Computed values

Task: estimate the DFT (r2SCAN) result for an O atom (neighbours Ga at 1.90 Å (which has 3 O), Zn at 1.97 Å (4 O), Zn at 2.09 Å (5 O), Zn at 2.20 Å (4 O); 2.43 Å from the defect) at an O vacancy with one H 2.3 Å away (charge 0; as H on metal; the missing O was bonded to 1 Ga and 2 Zn; the metals nearest to the vacant site are Ga at 1.7 Å, Zn at 1.8 Å, Zn at 2.2 Å, Zn at 2.6 Å and Ga at 3.2 Å) in amorphous oxide with a metal composition of In:Ga:Zn = 1:3:6 (remark: a learned potential made the glass; this form is never the stable one in HSE06).
Answer: atomic s spin population ρs in the PAW sphere 0.001 electrons and np↑ − np↓ within the atomic PAW sphere 0.035 electrons

Q: What does HSE06 on r2SCAN geometries give for an O atom (neighbours Ga at 1.88 Å (which has 4 O), Zn at 2.11 Å (5 O), In at 2.19 Å (5 O), In at 2.19 Å (4 O); 4.16 Å from the defect) at an O vacancy holding one H (charge 0; as H on metal; the missing O was bonded to 2 In and 1 Zn; nearest metals In at 2.0 Å, Zn at 2.1 Å, In at 2.6 Å, Ga at 3.2 Å and Ga at 3.3 Å) in a-InGaZnO4 (cooling rate 270 K/ps) (remark: a learned potential made the glass; it may ionize in a larger cell; this form is never the stable one in HSE06)?
A: The atomic s spin population ρs in the PAW sphere is 0.011 electrons and the np↑ − np↓ within the atomic PAW sphere is 0.045 electrons.

Task: estimate the LAK on r2SCAN geometries result for an In atom (neighbours O at 2.03, 2.10, 2.12 and 2.20 Å; nearest metal Zn at 2.86 Å; 1.77 Å from the defect) with the most spin in its sphere at an O vacancy with one H 3.3 Å away (charge 0; as H on metal; the missing O was bonded to 4 Zn; the metals nearest to the vacant site are In at 1.8 Å, Zn at 2.0 Å, Zn at 2.1 Å, In at 2.5 Å and Zn at 3.4 Å) in amorphous In-Zn-O with In:Zn = 1:5 (remark: a learned potential made the glass; it may ionize in a larger cell; this form is never the stable one in HSE06).
Answer: atomic s spin population ρs in the PAW sphere 0.034 electrons, np↑ − np↓ within the atomic PAW sphere 0.063 electrons and net spin of d character in the atom's projector augmented-wave sphere 0.013 electrons

Task: estimate the HSE06 on r2SCAN geometries result for a Zn atom (neighbours O at 1.90, 1.95 and 2.09 Å; nearest metal Zn at 2.82 Å; 1.38 Å from the defect) at an O vacancy with one H 3.6 Å away (charge 0; as H on metal; the missing O was bonded to 1 Ga and 3 Zn; the metals nearest to the vacant site are Zn at 1.4 Å, Ga at 1.8 Å, Ga at 3.2 Å, Zn at 3.4 Å and Ga at 3.6 Å) in amorphous oxide with a metal composition of In:Ga:Zn = 1:3:2 (remark: a learned potential made the glass; this form is never the stable one in HSE06).
Answer: atomic s spin population ρs in the PAW sphere 0.034 electrons, np↑ − np↓ within the atomic PAW sphere 0.036 electrons and net spin of d character in the atom's projector augmented-wave sphere 0.007 electrons